First-principles data

| Formula | Symmetry | System | Functional | Calculated band gap E_g [eV] |
|---|---|---|---|---|
| CoIn5 intermetallic | I4/mcm | (1 0 0) slab, thickness t = 6.9 Å | hybrid DFT (HSE06) | 0.00 |